Computed values

We ran r2SCAN+rVV10 on the (211) surface plane of K7AsS2 (Ibam) (remark: a learned potential puts a cut that couldn't be used 0.06 J/m² lower) and found that its electron affinity at the semilocal level is 1.04 eV and its ionization potential (semilocal DFT) is 2.10 eV. We ran r²SCAN on the (310) surface of Gd2TiO5 (C2/c) (remark: the crystal distorts in a learned potential) and found that its electron affinity at the semilocal level is 2.65 eV and its ionization potential (semilocal DFT) is 6.02 eV.